DFT results

crystal	space group	system	theory	result
SrCaTi2Pd4Sb4	I-4	temperature: 300	r²SCAN	maximum directional lattice thermal conductivity at room temperature from the Boltzmann transport equation with r2SCAN 2.54 W m-1 K-1; directionally averaged lattice thermal conductivity κl at room temperature for a monoisotopic composition (Peierls–Boltzmann equation, r2SCAN) 2.52 W m-1 K-1; four-phonon scattering fraction for heat-carrying modes at room temperature from the Boltzmann transport equation with r2SCAN 8.0 %; phonon MFP at 50% of cumulative κL at room temperature from the Boltzmann transport equation with r2SCAN 32.5 nm; BTE-calculated LTC along the a axis at room temperature using r2SCAN 2.46 W m-1 K-1; lattice thermal conductivity along the b axis at room temperature (BTE, r2SCAN) 2.46 W m-1 K-1
NaLaFe₆Pt₂Sb₂₄	R3̄	temperature: 300	r²SCAN	maximum directional lattice thermal conductivity at room temperature from the Boltzmann transport equation with r2SCAN 3.16 W m-1 K-1; directionally averaged lattice thermal conductivity κl at room temperature for a monoisotopic composition (Peierls–Boltzmann equation, r2SCAN) 3.15 W m-1 K-1; four-phonon scattering fraction for heat-carrying modes at room temperature from the Boltzmann transport equation with r2SCAN 11.0 %; phonon MFP at 50% of cumulative κL at room temperature from the Boltzmann transport equation with r2SCAN 78.9 nm; BTE-calculated LTC along the a axis at room temperature using r2SCAN 3.12 W m-1 K-1; lattice thermal conductivity along the b axis at room temperature (BTE, r2SCAN) 3.12 W m-1 K-1
HfNiPtBe₃	P2₁3	temperature: 300	r²SCAN	maximum directional lattice thermal conductivity at room temperature from the Boltzmann transport equation with r2SCAN 10.22 W m-1 K-1; directionally averaged lattice thermal conductivity κl at room temperature for a monoisotopic composition (Peierls–Boltzmann equation, r2SCAN) 10.30 W m-1 K-1; four-phonon scattering fraction for heat-carrying modes at room temperature from the Boltzmann transport equation with r2SCAN 4.4 %; phonon MFP at 50% of cumulative κL at room temperature from the Boltzmann transport equation with r2SCAN 83.3 nm; BTE-calculated LTC along the a axis at room temperature using r2SCAN 10.22 W m-1 K-1; lattice thermal conductivity along the b axis at room temperature (BTE, r2SCAN) 10.22 W m-1 K-1
Sc₂GeS₅	Imm2	temperature: 300	r²SCAN	maximum directional lattice thermal conductivity at room temperature from the Boltzmann transport equation with r2SCAN 12.31 W m-1 K-1; directionally averaged lattice thermal conductivity κl at room temperature for a monoisotopic composition (Peierls–Boltzmann equation, r2SCAN) 7.26 W m-1 K-1; four-phonon scattering fraction for heat-carrying modes at room temperature from the Boltzmann transport equation with r2SCAN 10.1 %; phonon MFP at 50% of cumulative κL at room temperature from the Boltzmann transport equation with r2SCAN 33.7 nm; BTE-calculated LTC along the a axis at room temperature using r2SCAN 12.31 W m-1 K-1; lattice thermal conductivity along the b axis at room temperature (BTE, r2SCAN) 4.20 W m-1 K-1
BeAl2SiN4	I-4	temperature: 300, grain: 20	r²SCAN	maximum directional lattice thermal conductivity at room temperature from the Boltzmann transport equation with r2SCAN 135.17 W m-1 K-1; directionally averaged lattice thermal conductivity κl at room temperature for a monoisotopic composition (Peierls–Boltzmann equation, r2SCAN) 132.55 W m-1 K-1; four-phonon scattering fraction for heat-carrying modes at room temperature from the Boltzmann transport equation with r2SCAN 1.7 %; phonon MFP at 50% of cumulative κL at room temperature from the Boltzmann transport equation with r2SCAN 177.2 nm; BTE-calculated LTC along the a axis at room temperature using r2SCAN 135.17 W m-1 K-1; lattice thermal conductivity along the b axis at room temperature (BTE, r2SCAN) 135.17 W m-1 K-1
AlC₂P	P4̄m2	temperature: 300, grain: 20	r²SCAN	maximum directional lattice thermal conductivity at room temperature from the Boltzmann transport equation with r2SCAN 298.11 W m-1 K-1; directionally averaged lattice thermal conductivity κl at room temperature for a monoisotopic composition (Peierls–Boltzmann equation, r2SCAN) 280.29 W m-1 K-1; four-phonon scattering fraction for heat-carrying modes at room temperature from the Boltzmann transport equation with r2SCAN 2.0 %; phonon MFP at 50% of cumulative κL at room temperature from the Boltzmann transport equation with r2SCAN 217.1 nm; BTE-calculated LTC along the a axis at room temperature using r2SCAN 298.11 W m-1 K-1; lattice thermal conductivity along the b axis at room temperature (BTE, r2SCAN) 298.11 W m-1 K-1
ordered Mg₀.₂₅Hg₀.₇₅As₄	P1	temperature: 300	r²SCAN	maximum directional lattice thermal conductivity at room temperature from the Boltzmann transport equation with r2SCAN 0.71 W m-1 K-1; directionally averaged lattice thermal conductivity κl at room temperature for a monoisotopic composition (Peierls–Boltzmann equation, r2SCAN) 0.59 W m-1 K-1; four-phonon scattering fraction for heat-carrying modes at room temperature from the Boltzmann transport equation with r2SCAN 21.2 %; phonon MFP at 50% of cumulative κL at room temperature from the Boltzmann transport equation with r2SCAN 30.0 nm; BTE-calculated LTC along the a axis at room temperature using r2SCAN 0.71 W m-1 K-1; lattice thermal conductivity along the b axis at room temperature (BTE, r2SCAN) 0.49 W m-1 K-1
Sr₆YAl(BO₃)₆	R3̄	-	r²SCAN	maximum directional lattice thermal conductivity at room temperature from the Boltzmann transport equation with r2SCAN 2.57 W m-1 K-1
delafossite CuInO₂	-	-	r²SCAN	maximum directional lattice thermal conductivity at room temperature from the Boltzmann transport equation with r2SCAN 37.10 W m-1 K-1
InIrS3	I41/amd	temperature: 300	r²SCAN+rVV10	maximum directional lattice thermal conductivity at room temperature from the Boltzmann transport equation with r2SCAN 9.09 W m-1 K-1; directionally averaged lattice thermal conductivity κl at room temperature for a monoisotopic composition (Peierls–Boltzmann equation, r2SCAN) 8.08 W m-1 K-1; four-phonon scattering fraction for heat-carrying modes at room temperature from the Boltzmann transport equation with r2SCAN 5.1 %; phonon MFP at 50% of cumulative κL at room temperature from the Boltzmann transport equation with r2SCAN 195.1 nm; BTE-calculated LTC along the a axis at room temperature using r2SCAN 9.09 W m-1 K-1; lattice thermal conductivity along the b axis at room temperature (BTE, r2SCAN) 9.09 W m-1 K-1
ZnAlAsS	R3m	-	r²SCAN	maximum directional lattice thermal conductivity at room temperature from the Boltzmann transport equation with r2SCAN 17.56 W m-1 K-1
ordered Ge₀.₅Si₀.₅O₂	Cmmm	temperature: 300	r²SCAN	maximum directional lattice thermal conductivity at room temperature from the Boltzmann transport equation with r2SCAN 67.59 W m-1 K-1; directionally averaged lattice thermal conductivity κl at room temperature for a monoisotopic composition (Peierls–Boltzmann equation, r2SCAN) 54.85 W m-1 K-1; four-phonon scattering fraction for heat-carrying modes at room temperature from the Boltzmann transport equation with r2SCAN 2.0 %; phonon MFP at 50% of cumulative κL at room temperature from the Boltzmann transport equation with r2SCAN 63.4 nm; BTE-calculated LTC along the a axis at room temperature using r2SCAN 40.63 W m-1 K-1; lattice thermal conductivity along the b axis at room temperature (BTE, r2SCAN) 49.03 W m-1 K-1
K3Na2AlGe2S8	C2	-	r²SCAN	maximum directional lattice thermal conductivity at room temperature from the Boltzmann transport equation with r2SCAN 1.23 W m-1 K-1
GaAlS₃	Cm	temperature: 300	r²SCAN+rVV10	maximum directional lattice thermal conductivity at room temperature from the Boltzmann transport equation with r2SCAN 22.08 W m-1 K-1; directionally averaged lattice thermal conductivity κl at room temperature for a monoisotopic composition (Peierls–Boltzmann equation, r2SCAN) 14.50 W m-1 K-1; four-phonon scattering fraction for heat-carrying modes at room temperature from the Boltzmann transport equation with r2SCAN 11.0 %; phonon MFP at 50% of cumulative κL at room temperature from the Boltzmann transport equation with r2SCAN 83.4 nm; BTE-calculated LTC along the a axis at room temperature using r2SCAN 11.29 W m-1 K-1; lattice thermal conductivity along the b axis at room temperature (BTE, r2SCAN) 22.08 W m-1 K-1
Ca3Al2As4	C2/c	-	r²SCAN	maximum directional lattice thermal conductivity at room temperature from the Boltzmann transport equation with r2SCAN 2.35 W m-1 K-1
MgPtO₃	R3̄	temperature: 300	r²SCAN	maximum directional lattice thermal conductivity at room temperature from the Boltzmann transport equation with r2SCAN 24.80 W m-1 K-1; directionally averaged lattice thermal conductivity κl at room temperature for a monoisotopic composition (Peierls–Boltzmann equation, r2SCAN) 21.33 W m-1 K-1; four-phonon scattering fraction for heat-carrying modes at room temperature from the Boltzmann transport equation with r2SCAN 4.3 %; phonon MFP at 50% of cumulative κL at room temperature from the Boltzmann transport equation with r2SCAN 74.3 nm; BTE-calculated LTC along the a axis at room temperature using r2SCAN 24.80 W m-1 K-1; lattice thermal conductivity along the b axis at room temperature (BTE, r2SCAN) 24.80 W m-1 K-1